{"formula": "CH3NC* → CH2NC* + H* on Ni(111)", "xc": "rev-vdW-DF2", "C-H separation at the saddle point for the dissociating bond [Å]": 1.58, "transition-state imaginary-mode wavenumber with immobile slab atoms, sign dropped [cm^-1]": 887, "transition-state net Bader charge of the adsorbate [e]": -0.58, "zero-point vibrational energy correction to the forward reaction barrier [eV]": -0.15}
{"formula": "elementary step cyclo[C(CH2)CHCHCHCH]* → cyclo[C(CH)CHCHCHCH]* + H* on the Ir(211) surface", "xc": "rev-vdW-DF2", "C-H separation at the saddle point for the dissociating bond [Å]": 1.53, "transition-state imaginary-mode wavenumber with immobile slab atoms, sign dropped [cm^-1]": 891, "transition-state net Bader charge of the adsorbate [e]": -0.29, "zero-point vibrational energy correction to the forward reaction barrier [eV]": -0.17}
{"formula": "the reaction CH3CH2C(C)O* + O* → CH3CHC(C)O* + OH* on Ru(10-15)", "xc": "rev-vdW-DF2", "C-H separation at the saddle point for the dissociating bond [Å]": 1.44, "d(H–O) at the transition state for the incipient bond [Å]": 1.21, "transition-state imaginary-mode wavenumber with immobile slab atoms, sign dropped [cm^-1]": 1363, "transition-state net Bader charge of the adsorbate [e]": -1.48, "zero-point vibrational energy correction to the forward reaction barrier [eV]": -0.14}
{"formula": "the reaction C2H5* + O* → CH3CH* + OH* on Mo(110)", "xc": "rev-vdW-DF2", "C-H separation at the saddle point for the dissociating bond [Å]": 1.56, "d(H–O) at the transition state for the incipient bond [Å]": 1.22, "transition-state imaginary-mode wavenumber with immobile slab atoms, sign dropped [cm^-1]": 1412, "transition-state net Bader charge of the adsorbate [e]": -1.45, "zero-point vibrational energy correction to the forward reaction barrier [eV]": -0.14}
{"formula": "CH2CHCHCH2* + O* → CH2CHCCH2* + OH* step on the (111) surface of Rh", "xc": "rev-vdW-DF2", "C-H separation at the saddle point for the dissociating bond [Å]": 1.46, "d(H–O) at the transition state for the incipient bond [Å]": 1.27, "transition-state imaginary-mode wavenumber with immobile slab atoms, sign dropped [cm^-1]": 1642, "transition-state net Bader charge of the adsorbate [e]": -0.84, "zero-point vibrational energy correction to the forward reaction barrier [eV]": -0.20}
{"formula": "the reaction cyclo[CH2CH2CHCHCH]* → CpH* + H* on Si-terminated IrSi(011) (axes b < a < c)", "xc": "rev-vdW-DF2", "C-H separation at the saddle point for the dissociating bond [Å]": 1.76, "transition-state imaginary-mode wavenumber with immobile slab atoms, sign dropped [cm^-1]": 408, "transition-state net Bader charge of the adsorbate [e]": -0.98, "zero-point vibrational energy correction to the forward reaction barrier [eV]": -0.19}